{"compound": "Fe₃GaIn₃MnO₁₂", "space_group": "C2/c, monoclinic", "method": "r2SCAN+U", "magnetic moment [μB per atom]": 0.05}